DFT results

At the PBEsol level, a Sn5SSe4(11-20) slab (space group #166) (8.4-Å-thick slab) shows an electron affinity of 3.88 eV.
At the SevenNet-l3i5 (machine-learned potential) level, CsNaAu2 (space group P4/mmm) shows an energy of formation of -0.27 eV/atom.